With PBE+D3(BJ), we obtain for the (10-10) surface plane of LuF3 (P-3m1, #164) (thickness t = 16.5 Å) an EA of 2.09 eV. Calculations on the (100) surface plane of Ga3Al2P2As3 (Imm2, #44) (thickness t = 8.0 Å) with PBEsol+D3(BJ) (remark: doubtful: the k-points may have missed a band edge, or a crossing of bands) yield an EA of 4.15 eV.